Calculated properties

| Crystal | Space group | Case | Theory | Remark | Result |
|---|---|---|---|---|---|
| CoCrP$_{2}$ | Pmc2$_{1}$ | neutral Co vacancy, 32-atom supercell, referenced to the pure elements | r2SCAN meta-GGA | doubtful | formation enthalpy 1.60 eV |
| LaPdIn$_{4}$Ga$_{2}$ | P4/mmm | - | r2SCAN meta-GGA | - | unit cell dimension a 4.598 angstrom; unit-cell parameter c 8.612 angstrom |
| K3TeH | Pm-3m | neutral H interstitial, 40-atom cell, from the pure elements | SCAN+rVV10 | doubtful: it includes the strain energy of another functional's geometry | formation enthalpy 1.75 eV |
| Sr$_{2}$Ir$_{2}$GaGe | P4mm | Ge-site Zn, site fraction 1/4 | r2SCAN meta-GGA | - | DOS near E$_{F}$ (about ±0.4 eV) 0.391 states/eV per atom |
| Mg$_{2}$TeSO$_{8}$ | P$\bar{4}$m2 | - | HSE06 hybrid DFT | - | calculated electronic band gap 5.09 eV |
| Zr6PdTe2 | P-62m | - | PET-MAD-S 1.6 (machine-learned potential) | - | mean atomic volume 21.8 Å³ per atom |
| YZr3C2S2 | P3m1 | (11-20) surface, 8.6 Å film | HSE06 hybrid DFT | - | workfunction 2.91 eV |
| RhCu$_{4}$Zn$_{5}$ (101) surface | P4/mmm | film thickness 5.8 Å | HSE06 hybrid DFT | doubtful: it includes the strain energy of another functional's geometry | γ$_{surf}$ 1.50 J/m2 |
| RuPdP | F-43m | - | MACE-MPA-0 (machine-learned potential) | - | lowest ω$_{opt}$(Γ) (< 0 if imaginary) 216.7 cm^-1 |
| CaTl$_{2}$Br$_{4}$ | C2/m | - | r²SCAN-L | - | calculated direct gap E$_{g}$,dir 3.809 eV |
| stannite Cu2HgGeTe4 | I-42m | Tl substituting for Hg, 1 in 4 | rev-vdW-DF2 | doubtful: it includes the strain energy of another functional's geometry | substitution energy E$_{sub}$ 0.21 eV |
| BaMg$_{2}$P$_{2}$O$_{8}$ (10$\bar{1}$1) surface | P$\bar{3}$ | film thickness 8.0 Å | HSE06 hybrid DFT | - | calculated direct gap E$_{g}$,dir 5.970 eV |
| Y4PdGa12 | Im-3m | neutral Ga-on-Y antisite, 34-atom cell, from the pure elements | r²SCAN+D3(BJ)-ATM | doubtful | formation enthalpy 3.89 eV |
| Hf$_{3}$TiN$_{4}$ | P4/mmm | neutral Ti on the Hf site (site 2 of 2), cell size N$_{atoms}$ = 32 | r²SCAN+SOC | - | DOS near E$_{F}$ (about ±0.4 eV) 0.380 states/eV per atom |
| Ca$_{2}$Pd | P31m | Pd-site Zn (site 2 of 2), site fraction 1/9 | r2SCAN meta-GGA | - | unit cell dimension a 8.002 angstrom; unit-cell parameter c 4.425 angstrom; ⟨d$_{NN}$⟩ (dopant site, 9-fold coordination) 3.259 angstrom; volume change per atom 1.396 % |
| RbPt2Se2S | C2/m | - | GGA-PBEsol | - | ΔH$_{f}$ -0.65 eV per atom |